DFT results

Task: estimate the r2SCAN+U result for NaPbMoF₆ (P3̄1c, No. 163).
Answer: principal EFG component Vzz at the Mo site 1.19 ×10²¹ V/m², Mo-site field-gradient asymmetry parameter 0.00, modulus of the molybdenum nuclear quadrupole coupling e²Qq/h 0.631 MHz, frequency of the uppermost Mo NQR line 0.189 MHz, principal EFG component Vzz at the F site 7.65 ×10²¹ V/m² and F-site field-gradient asymmetry parameter 0.40

Q: What does r²SCAN give for Sc6Fe2Al (Immm)?
A: The mean Bader charge on scandium atoms is 1.14 e, the mean Bader charge on iron atoms is -2.21 e and the mean Bader charge on aluminum atoms is -2.43 e.

Q: What does r2SCAN shifted to the HSE06 gap give for scheelite-type SrMoO₄ (I4₁/a, No. 88)?
A: The direct absorption onset at α = 1 μm⁻¹ is 5.49 eV, the calculated absorption threshold measured from the band-gap energy is 0.25 eV, the direct absorption onset at α = 10 μm⁻¹ is 5.67 eV, the optical absorption coefficient for vertical transitions at a wavelength of 589 nm is 0.00 per μm and the ideal solar cell efficiency for a 0.5 μm thick absorber with direct absorption only is 0.0 %.

Q: What does r2SCAN + SOC give for C₂₁H₃₆O₈ (P1, No. 1)?
A: The spin splitting of the valence band is 0.00 meV and the conduction-band spin splitting is 0.00 meV.

Q: What does r²SCAN give for Sc₄NS₃ (Cmmm, No. 65)?
A: The bulk elastic modulus is 119 GPa.

Task: estimate the r²SCAN result for Fe₂CoGaC (C2/m, No. 12).
Answer: largest spin magnetic moment in an atom-centered sphere 2.26 μB

Task: estimate the r²SCAN result for Ba₂RhPdGe (P4/nmm, No. 129).
Answer: average interband contribution to Im(ε) in the 800–2500 nm range 19

Task: estimate the r²SCAN result for ScCo₃P₂ (C2/m, No. 12).
Answer: Sc 3d contribution to N(EF) in states per eV per Sc atom 0.26, Co 3d contribution to N(EF) in states per eV per Co atom 0.47 and P 3p contribution to N(EF) in states per eV per P atom 0.12

Task: estimate the r²SCAN result for NaTaSiO5 (C2/c).
Answer: minimum silicon–oxygen bond distance d_min 1.63 Å, minimum tantalum–oxygen bond distance d_min 1.94 Å and minimum sodium–oxygen bond distance d_min 2.24 Å

Q: What does r²SCAN give for C36 MgNi₂ (P6₃/mmc, No. 194)?
A: The absorption cross section per unit volume of a small sphere in water from 400 to 700 nm is 21 μm²/μm³ and the absorption cross section per unit volume of a small sphere in water from 700 to 1350 nm is 4.2 μm²/μm³.

Task: estimate the r²SCAN result for CsLi2(SH)3 (P21/m).
Answer: principal EFG component Vzz at the Cs site 3.77 ×10²¹ V/m², Cs-site field-gradient asymmetry parameter 0.74, modulus of the cesium nuclear quadrupole coupling e²Qq/h 0.312 MHz, frequency of the uppermost Cs NQR line 0.063 MHz, principal EFG component Vzz at the Li site 0.056 ×10²¹ V/m² and Li-site field-gradient asymmetry parameter 0.98

Task: estimate the r²SCAN result for Sr₅In₅Si (P6̄m2, No. 187).
Answer: Sr 4d contribution to N(EF) in states per eV per Sr atom 0.35, In 5s contribution to N(EF) in states per eV per In atom 0.027, In 5p contribution to N(EF) in states per eV per In atom 0.37 and Si 3p contribution to N(EF) in states per eV per Si atom 0.66

Task: estimate the r2SCAN+U+rVV10 result for Cs₃Cu₂MnCl₉ (P3̄m1, No. 164).
Answer: heat of formation -1.57 eV/atom

Task: estimate the r²SCAN result for MgAlH₅ (C222₁, No. 20).
Answer: volume per atom 8.9 Å3/atom

Task: estimate the r²SCAN result for Y₂Pt₃CuGa₄ (P4̄m2, No. 115).
Answer: real part of the dielectric function at 633 nm -9.2 and imaginary dielectric function ε2(633 nm) 11

Q: What does r2SCAN+rVV10 shifted to the HSE06 gap give for C14H14O5 (P-1)?
A: The refractive index (589 nm, 56° from c) is 1.57, the principal refractive index at 589 nm (46° from a) is 1.80 and the refractive index (589 nm, 37° from c) is 2.47.

Task: estimate the r2SCAN+rVV10 result for AgCrP₂S₆ (P2/c, No. 13).
Answer: number of electrons in occupied 4d states per Ag atom 9.9, normalized first moment of the occupied Ag 4d projected density of states about the VBM -2.70 eV, number of electrons in occupied 3d states per Cr atom 4.7, normalized first moment of the occupied Cr 3d projected density of states about the VBM -2.47 eV, number of electrons in occupied 3p states per P atom 2.9 and number of electrons in occupied 3p states per S atom 4.5

Q: What does r²SCAN give for Pd₆GaTe (P4/mmm, No. 123)?
A: The Pd 4d contribution to N(EF) in states per eV per Pd atom is 0.41, the Ga 4s contribution to N(EF) in states per eV per Ga atom is 0.11, the Ga 4p contribution to N(EF) in states per eV per Ga atom is 0.099, the Te 5s contribution to N(EF) in states per eV per Te atom is 0.065 and the Te 5p contribution to N(EF) in states per eV per Te atom is 0.83.

Q: What does r2SCAN+rVV10 give for PtZr₆Br₁₅ (Im3̄m, No. 229)?
A: The reflectivity (450 nm) is 27 %, the reflectivity (550 nm) is 19 %, the reflectivity (633 nm) is 23 % and the reflectivity (650 nm) is 25 %.

Task: estimate the r²SCAN result for Ni₅PtZn₆ (Cmmm, No. 65).
Answer: electronic density of states at the Fermi level N(EF) 0.26 per eV per atom

Task: estimate the r²SCAN result for CoZnGe (P4/nmm, No. 129).
Answer: elastic constant C11 214 GPa, elastic constant C12 77.6 GPa, elastic constant C13 90.9 GPa, elastic constant C33 263 GPa, elastic constant C44 43.2 GPa and elastic constant C66 85.9 GPa

Task: estimate the r2SCAN+rVV10 result for TaOBr₃ (C2/m, No. 12).
Answer: volume per atom 25.8 Å3/atom

Q: What does r2SCAN+U give for Np₂O₂Cl₅ (C2/m, No. 12)?
A: The magnetic moment at the Np site is 2.16 μB and the magnetic moment at the O site is -0.16 μB.

Q: What does r²SCAN give for Ti₄GeSiN₂ (P6̄m2, No. 187)?
A: The real part of the dielectric function at 633 nm is 2.7 and the imaginary dielectric function ε2(633 nm) is 21.

Q: What does HSE give for K₇O₂BrCl₂ (I4/mmm, No. 139)?
A: The calculated Eg (direct) is 2.16 eV and the calculated E_gap with SO coupling is 2.15 eV.

Q: What does r²SCAN give for La₂Pt₄AuSn₃ (P4̄m2, No. 115)?
A: The number of electrons in occupied 5d states per Au atom is 9.6, the occupied Au 5d band center relative to the Fermi level is -4.51 eV, the number of electrons in occupied 5s states per Sn atom is 1.4, the occupied Sn 5s band center relative to the Fermi level is -7.98 eV, the number of electrons in occupied 5p states per Sn atom is 2.8 and the occupied Sn 5p band center relative to the Fermi level is -3.41 eV.

Task: estimate the r²SCAN result for ZrCo5Ga7 (Imm2).
Answer: NN Co–Co separation 2.40 Å, minimum cobalt–gallium bond distance d_min 2.41 Å and minimum zirconium–gallium bond distance d_min 2.80 Å

Task: estimate the r²SCAN result for La5Si2Te (I4/mcm).
Answer: Drude plasma frequency 2.06 eV, √⟨v_F²⟩ 2.76 ×10⁵ m/s, ρ0 × λ 33.8 ×10⁻¹⁶ Ω m², smallest intraband plasma frequency 2.02 eV, Drude plasma energy (maximum over directions) 2.14 eV and product of resistivity and electron mean free path along the most favourable axis 30.9 ×10⁻¹⁶ Ω m²

Task: estimate the r2SCAN shifted to the HSE06 gap result for Mg₂CdO₃ (Cc, No. 9).
Answer: n (E ∥ c, λ = 589 nm) 1.86, refractive index for 589 nm light polarised parallel to the b-axis 1.87 and index of refraction for 589 nm light polarized perpendicular to the bc-plane 1.87

Q: What does r²SCAN give for AgAuF (P3m1)?
A: The bare intraband plasma frequency ħω_p is 4.65 eV, the minimum unscreened plasma energy over polarizations is 2.27 eV, the interband absorption onset energy is 1.44 eV, the total solar absorptance of an opaque surface is 55 %, the visible light transmittance of a 10 nm film is 54 % and the width of the hyperbolic region is 0.66 eV.

Task: estimate the r²SCAN result for Sr₂MgIn (Cmcm, No. 63).
Answer: volume per atom 34.8 Å3/atom

Q: What does r2SCAN+U give for Li₂FeCl₄ (Cmmm, No. 65)?
A: The calculated energy gap is 3.34 eV.